Computed values

We ran r2SCAN on Na2HAsO4 (P21) and found that its electron effective mass at 3° from [101] is 0.46 m0, its electron effective mass along [010] is 0.51 m0 and its electron effective mass at 3° from [10−1] is 0.52 m0.

We ran r2SCAN+rVV10 on Ba<sub>14</sub>Sn<sub>3</sub>As<sub>12</sub> (R3, rhombohedral) and found that its in-plane electron effective mass m*<sub>ab</sub> is 4.9 m0 and its electron effective mass along [001] is 4.6 m0.

When C<sub>11</sub>H<sub>16</sub>N<sub>2</sub>O<sub>6</sub>Zn (P1, triclinic) is calculated with r2SCAN+rVV10, the electron effective mass at 7° from the a axis is 3.3 m0 and the electron effective mass at 23° from [110] is 19 m0.

When CuCdGaS3 (Cm) is calculated with r2SCAN, the electron effective mass along [010] is 0.14 m0, the electron effective mass at 31° from the a axis is 0.16 m0 and the electron effective mass at 31° from the normal to the ab plane is 0.17 m0.

When SrBi2Nb2O9 (Cmc21) is calculated with r2SCAN, the electron effective mass along [001] is 0.54 m0 and the electron effective mass along [010] is 0.83 m0.

When Sr<sub>2</sub>InReO<sub>6</sub> (P2<sub>1</sub>/c, monoclinic) is calculated with r2SCAN, the m<sub>e</sub>* at 22° from the (100) plane normal is 1.4 m0, the electron effective mass along [010] is 3.8 m0 and the electron effective mass at 3° from [10−1] is 4.8 m0.

When Fr<sub>3</sub>IrF<sub>6</sub> (C2/m, monoclinic) is calculated with r2SCAN, the effective mass m<sub>n</sub>* for electrons 2° away from the c axis is 0.41 m0 and the electron mass transverse to that direction is 0.40 m0.

When Li<sub>3</sub>DyP<sub>2</sub> (P-3m1, trigonal) is calculated with r2SCAN, the in-plane electron effective mass m*<sub>ab</sub> is 0.30 m0 and the electron effective mass along [001] is 0.45 m0.